DFT results

## gas-phase reaction AsH2(OMe) → AsH + MeOH
r2SCAN-D4//PBE0-D3(BJ) results
remark: not checked against measurements
reaction enthalpy at 298 K: 136.0 kJ/mol

## amorphous SiO2 with 4.1 Si-CH3 per nm², C atom (in C7H6O; bonded to 3 C) of reacted benzaldehyde (turned into C8H9O (with CH3 from the slab, on Si)), coverage 0.69 per nm²
r2SCAN+rVV10 results
remark: one small patch, and a learned potential made the glass; other products may be lower
shortest bond length C-C: 1.39 Å
longest bond length C-C: 1.51 Å
height above the adsorbate-free surface's top heavy atom: 0.3 Å

## the reaction CHC* → C2* + H* on Ni/Si-terminated NiSi(010) (axes b < a < c)
harmonic transition-state theory on rev-vdW-DF2 results
remark: this method missed its lab check on barriers; the surface itself rearranges
log10 of the forward rate constant in s⁻¹ (200 °C): 3.6
log10 of the forward rate constant in s⁻¹ (300 °C): 5.3
log10 of the forward rate constant in s⁻¹ (400 °C): 6.6
log10 of the backward rate constant in s⁻¹ (300 °C, per site at unit coverages): 7.4

## unsupported 16-cation-layer HfO$_2$ (011) slab cleaved from the monoclinic P21/c phase, pristine surface
r2SCAN on r2SCAN+rVV10 geometries results
remark: not checked against measurements
surface energy (mean of both faces): 1.75 J/m²
energy relative to the bulk monoclinic (P21/c) phase: 254.7 meV per cation
magnitude of the difference between its faces' vacuum levels: 0.01 eV

## alpha-quartz GeO$_2$ (#152), interstitial Cr (Cr$_{\mathrm{i}}$)
DD-RSH-CAM results
remark: this charge state isn't settled
distance from the Cr atom to its nearest neighbour, O (charge +5): 1.72 Å
distance from the Cr atom to its nearest neighbour, O (charge +3): 2.00 Å
distance from the Cr atom to its nearest neighbour, O (charge +2): 1.98 Å
distance from the Cr atom to its nearest neighbour, O (charge 0): 1.86 Å

## β-Si$_3$N$_4$, Sb dopant on a N site (Sb$_{\mathrm{N}}$), charge -3, spin 1/2, on the N site with 3 Si at a mean 1.74 Å, about C1 symmetry, nucleus: N with 3 Si at 1.75 to 1.82 Å, 2.75 Å from the atom with the most spin
r2SCAN on HSE06 geometries results
remark: this charge is never the stable one
quadrupole coupling eQVzz/h of ¹⁴N: -2.40 MHz
net spin on the atom (in its Voronoi cell): 0.093 electrons

## vapor-phase oxidative addition (OA) step NiCl$_2$ + NH$_3$ → NiH(NH$_2$)Cl$_2$
ωB97M-V//ωB97X-D3(BJ) (ωB97X-V for some structures) results
remark: this method missed its lab check on activation energies
activation enthalpy at 298 K (from separated reactants, singlet path): 215.0 kJ/mol

## magnesium substituting for gallium together with added hydrogen near the amorphous HfO$_2$/amorphous InGa$_3$Zn$_2$O$_8$ interface, at a depth of 2.9 Å in amorphous InGa$_3$Zn$_2$O$_8$ from interface 1
r2SCAN meta-GGA results
remark: one site in one model; this method missed its lab check
O-H bond length (charge state 0): 0.977 Å
harmonic O-H stretch wavenumber (charge state 0): 3506 cm-1
anharmonic O-H stretch wavenumber (charge state 0): 3285 cm-1
harmonic O-D stretch wavenumber (charge state 0): 2552 cm-1
anharmonic O-D stretch wavenumber (charge state 0): 2435 cm-1

## fluorinated α-Al$_2$O$_3$ (0001) surface with an F coverage of 10.2 nm⁻², reaction Al* + 3 F* + 2 Ga(NMe2)3(g) → Al vacancy + AlF(NMe2)2(g) + 2 GaF(NMe2)2(g) at a top Al atom (originally bonded to 3 F and 3 O), rebuilt surface geometry, in-plane cell area 1.37 nm²
r2SCAN+rVV10 results
remark: this method missed its lab check on which materials etch; the starting site has a lower form; the surface has many rebuilt forms, and lower ones may exist
overall reaction energy per atom removed: 5.27 eV

## uncovered (0001) face of cobalt, C atom (in C6H5S; bonded to H and 2 C) of reacted PhSH (split into C6H5S (on Co) and H (on Co)), at a coverage of 1.19/nm²
PBEsol ΔSCF on r2SCAN+rVV10 geometries results
remark: its lab check passed, but had no case like this; other products may be lower
core-level C 1s binding energy (from the Fermi level, calibrated to one measured line): 284.68 eV

## clean (10$\bar{1}$0) surface of AlN, reaction NH3(g) → NH2* + H* (dissociative adsorption; NH2 goes to the Al atom and H to the N atom) at two bonded surface atoms (bare Al and bare N), surface supercell of 1.23 nm²
transition-state theory on RPBE//r2SCAN+rVV10 results
remark: r2SCAN+rVV10 missed its lab check on barriers
log10 of the rate constant of crossing the barrier in s⁻¹ (from the adsorbed state, 1100 °C): 11.2
log10 of the rate constant of crossing the barrier in s⁻¹ (from the adsorbed state, 1350 °C): 11.6
log10 of the rate constant of crossing the barrier in s⁻¹ (from the adsorbed state, 1600 °C): 11.8

## amorphous Ga-Zn oxide (Ga:Zn = 2:1), Zn atom (bonded to 4 O; 4.00 Å from the defect) (the higher in coupling of 2 such) at an O vacancy (charge 0; the missing O was bonded to 3 Ga; nearest metals Ga at 1.4 Å, Ga at 1.6 Å, Ga at 2.3 Å, Ga at 3.4 Å and Zn at 3.4 Å)
LAK on r2SCAN geometries results
remark: such values missed their lab check; a learned potential made the glass
quadrupole coupling C_Q of ⁶⁷Zn: -12.0 MHz

## gaseous MoClBr3, name: tribromochloromolybdenum
ωB97X-D3(BJ) results
Mo-Cl distance: 2.219 Å
Mo-Br distance (center to ligand): 2.360 Å
smallest Br-Mo-Br angle: 108 degrees
largest Br-Mo-Br angle: 109 degrees
Br-Mo-Cl angle: 110 degrees

## ring cleavage of surface-bound cyclo[C(C)CCHC(CC)CHCH] to give the open-chain species CCHC(CC)CHCHCC* on Ru(0001)
rev-vdW-DF2 results
remark: this method missed its lab check
activation barrier from the adsorbed reactant: 1.07 eV

## gaseous Fe(C4H6)(CO)2⁺, doublet, cation of: (butadiene)dicarbonyliron
PBE0-D3(BJ)//ωB97X-D3(BJ) results
remark: a ground state's spin is unsure
electronic energy of the quartet relative to the doublet: 0.17 eV

## Ir (#225), vacancy-mediated migration of Fe, occupying the Ir lattice site, associated with a missing Ir atom
PBEsol on r2SCAN geometries results
remark: the same calculation in r2SCAN missed its lab check on differences between solutes
activation energy of diffusion with equilibrium vacancies: 4.46 eV
activation energy of diffusion at a fixed vacancy concentration: 2.62 eV

## (11$\bar{2}$0)-oriented α-AlF$_3$, reaction Al* + 3 F* + 3 CH4(g) → Al vacancy + Al(CH3)3(g) + 3 HF(g) at a top Al atom (originally bonded to 5 F), cell area 1.39 nm²
ωB97M-V//r2SCAN+rVV10 results
remark: r2SCAN+rVV10 missed its lab check on which materials etch
overall reaction energy per atom removed: 9.84 eV

## intact Ga–O bond near the amorphous Al$_2$O$_3$/amorphous InGaZnO$_4$ interface, 2.3 Å into the amorphous InGaZnO4 from interface 1, total charge 0, reaction: among the atoms of Ga-O + HF, a step that breaks Ga-O and O-H and forms O-H
RPBE results
remark: one path at one site in one model; not checked against measurements
energy of the initial state relative to the neutral site alone and HF in the gas: 0.47 eV
energy of the final state relative to the neutral site alone and HF in the gas: 0.47 eV

## Cl substituting for Al at the coincidence interface of Al3Sc(111) with O-terminated α-quartz SiO2(0001), substituting on the most compressed Al site, one solute atom per 0.87 nm², matched at 3:4 surface cells, rotated by 30°, SiO2 strained by 1.7% and 1.7%
r2SCAN meta-GGA results
remark: not checked against measurements; an idealized interface, with no sites tried inside the SiO2; the partner has distorted; a lower structure may exist; the solute relaxes over 1 Å off that site
segregation energy from a substitutional site in bulk Al3Sc (negative if bound): -3.15 eV

## the reaction C2H2* → CHC* + H* on Ru/Si-terminated CsCl-type RuSi(110)
RPBE//rev-vdW-DF2 results
activation barrier from the adsorbed reactant: 1.27 eV
energy of the transition state relative to the gas-phase reactant: 0.16 eV

## an extra Cs atom in amorphous Si3N4, charge +1, mean over cells
HSE06 on r2SCAN geometries results
remark: not checked against measurements; a learned potential made the glass; the guest binds to a flaw of the glass in some cells; a lower path may be missing
barrier to migrate 10 Å from its lowest site: 7.87 eV

## amorphous InGaZnO4, Zn atom (bonded to 3 O and 1 H; to 4 O without the defect; 1.88 Å from the defect) at an O vacancy holding one H (charge +1; as H on metal; the missing O was bonded to 2 In and 2 Zn; nearest metals In at 2.0 Å, Zn at 2.2 Å, Zn at 2.2 Å, In at 2.6 Å and Zn at 3.2 Å)
r2SCAN meta-GGA results
remark: not checked against measurements; a learned potential made the glass; without the cell's charged background, about 0.2 eV higher per unit of positive charge; with the core hole its sign may differ
initial-state Zn 1s binding-energy shift (relative to its element's mean in the defect-free film): 1.08 eV
initial-state Zn 1s binding-energy shift (relative to the same atom without the defect): 0.52 eV

## wet chemical oxidation of the Si-Si bond of Si(SiH$_3$)F$_2$-SiH$_3$ (Si cluster model) with aqueous HOCl, 3 additional explicit water molecules, 1 M etchant, stepwise oxidation
r2SCAN-D4/SMD//B3LYP-D4 results
remark: this method missed its lab check; the change with temperature is unreliable
log10 of the Eyring rate per bond in s⁻¹ (80 °C, 1 mol/L of etchant): 7.9

## clean (110) surface of GaAs, reaction Al(CH3)3(g) → Al(CH3)2* + CH3* (dissociative adsorption; Al(CH3)2 goes to the As atom and CH3 to the Ga atom) at two bonded surface atoms (bare Ga and bare As), surface supercell of 1.35 nm²
transition-state theory on RPBE//r2SCAN+rVV10 results
remark: r2SCAN+rVV10 missed its lab check on barriers
log10 of the rate of crossing the barrier in s⁻¹ (from the gas at 1 Torr, per free site, 400 °C): -2.0
log10 of the rate of crossing the barrier in s⁻¹ (from the gas at 1 Torr, per free site, 550 °C): -1.7
log10 of the rate of crossing the barrier in s⁻¹ (from the gas at 1 Torr, per free site, 700 °C): -1.4

## a single Co adatom on Cu(100)
RPBE results
remark: the same calculation in r2SCAN+rVV10 missed its lab check on metal adatoms
adsorption energy from the free atom (negative if bound): -2.613 eV

## C14 HfAl$_2$ (#194), cell and coordinates from the r²SCAN meta-GGA
HSE06 + Boltzmann transport with a constant mean free path results
remark: the same calculation in r2SCAN missed its lab check
apparent carrier density from the size of the mean Hall coefficient at 295 K: 0.562 ×10²² cm⁻³
Hall mobility at 295 K per nm of mean free path: 2.73 cm²/(V s)

## hydroxylated monoclinic ZrO$_2$ ($\bar{1}$11) surface with a bridging OH density of 4.5 nm⁻², reaction O-H* + HfCp(NMe2)3 → O-Hf(NMe2)3* + CpH (HfCp(NMe2)3 = (cyclopentadienyl)tris(dimethylamido)hafnium), lateral cell area 1.33 nm², under 10 Pa of gas
transition-state theory on ωB97M-V//r2SCAN+rVV10 results
remark: r2SCAN+rVV10 missed its lab check on sticking probabilities; a lower, reacted state exists; includes a rearrangement of the surface; other bonds change too; with estimated vibrations
log10 of the rate constant of the reaction from the adsorbed state in s⁻¹ (250 °C): 6.9

## cubic diamond (C), substitutional Al (Al$_{\mathrm{C}}$), charge state +1, 2 unpaired electrons, free-carrier scattering neglected, defect concentration 1 × 10²⁰ cm⁻³
r2SCAN + T-matrix and Boltzmann transport results
remark: this method missed its lab check on dopants that give free carriers; leaves out scattering by the defect's spin or reorientation; rough, as its spin state depends on the k-points; sensitive to a small gap between the defect's levels
mean phonon-defect scattering rate from the force-constant change alone (4 THz): 0.51 ns⁻¹
mean phonon-defect scattering rate from the force-constant change alone (6 THz): 2.8 ns⁻¹
mean phonon-defect scattering rate from the force-constant change alone (8 THz): 10 ns⁻¹
mean phonon-defect scattering rate from the force-constant change alone (12 THz): 96 ns⁻¹
mean phonon-defect scattering rate from the force-constant change alone (16 THz): 220 ns⁻¹
mean phonon-defect scattering rate from the force-constant change alone (24 THz): 110 ns⁻¹

## reaction Al(Me-amd)(C2H5)2* → Al(Me-amd)(C2H5)* + C2H5* on Al-terminated RuAl(100), Me-amd: N,N'-dimethylacetamidinate
optB88-vdW//rev-vdW-DF2 results
remark: this method puts whole depositions too far uphill
reaction energy (each species adsorbed separately): -0.15 eV

## gas-phase reaction InH2(iBu) → InH3 + Me2C=CH2
ωB97M-V//PBE0-D3(BJ) results
remark: not checked against measurements
reaction enthalpy at 298 K: 82.9 kJ/mol
Gibbs energy of reaction at 298 K and 1 bar: 40 kJ/mol
Gibbs energy of reaction at 500 K and 1 bar: 10 kJ/mol
Gibbs energy of reaction at 700 K and 1 bar: -20 kJ/mol

## GaP, Sb dopant on a Ga site (Sb$_{\mathrm{Ga}}$), charge state +2
HSE06 hybrid DFT results
distance from Sb to P (the 4 nearest P): 2.48 Å
stretching force constant between Sb and P (the 4 nearest P): 7.9 eV/Å²

## the gas-phase insertion Ta(CH3)3Cl2 + SiH2 → Ta(SiH2CH3)(CH3)2Cl2
ωB97M-V//ωB97X-D3(BJ) results
remark: this method missed its lab check on activation energies; a lower saddle may exist
activation enthalpy at 298 K (from separated reactants, singlet path): 10.9 kJ/mol